DFT results

## SrIr2 (space group Fd-3m, cubic)
PET-OMat-S (machine-learned potential) results
V/N: 19.4 Å³ per atom

## Ag2InN2I (space group I-4m2, tetragonal), biaxially strained by +1.5% in the (001) plane
DFT (PBEsol) results
density of states within about 0.2 eV of the Fermi energy: 0.349 states/eV per atom
strain energy: 5.286 meV per atom
average in-plane stress (σ_xx + σ_yy)/2 (tensile > 0): 3.228 GPa

## cubic ZnS, biaxially strained by -1% in the (111) plane
PBE0@PBE results
computed lowest direct band-gap energy E_dir: 4.101 eV
measured: unstrained ZnS (sphalerite, F-43m): band gap = 3.6 eV (at Γ)

## Ga5AlP4As2 (space group P3m1, trigonal), uniaxially strained by -1.6% along [11-20]
DFT (PBE) results
a: 3.946 Å
unit cell dimension c: 19.67 Å
density: 4.107 g/cm3
average nearest-neighbour interatomic distance: 2.367 Å
shortest Al–neighbor distance in the first coordination shell: 2.408 Å
maximum distance from Al to its first-shell neighbors: 2.533 Å